Calculated properties

fcc lanthanum metal (Fm-3m, no. 225) (ε<sub>biax</sub> = +2% in the (001) plane) was studied in r2SCAN, where its resistivity times mean free path, ρλ (in the basal plane) equals 8.112 10⁻¹⁶ Ω m², its resistivity times mean free path, ρλ (along c) equals 8.208 10⁻¹⁶ Ω m² and its mean in-plane stress, positive in tension equals 0.555 GPa.